A Sc(Ga)-Ca(Ga) pair in gallium mononitride (charge 0, spin 1/2, about C1 symmetry, nucleus: Ga with 4 N at 1.93 to 1.95 Å, 3.36 Å from the atom with the most spin) was studied in DD-PBE0 on HSE06 geometries, where its ⁶⁹Ga quadrupolar coupling constant CQ equals -3.86 MHz and its Voronoi atomic spin population ρ equals -0.002 electrons.
A Hᵢ-Ti(Ga) pair in β-gallium sesquioxide (C2/m) (charge +1, spin 1/2, on the Ga site with 6 O at a mean 2.00 Å, about C1 symmetry, nucleus: Ga with 4 O at 1.83 to 1.87 Å, 3.42 Å from the atom with the most spin) was studied in PBEsol on HSE06 geometries, where its ⁶⁹Ga quadrupolar coupling constant CQ equals 16.3 MHz and its Voronoi atomic spin population ρ equals 0.002 electrons.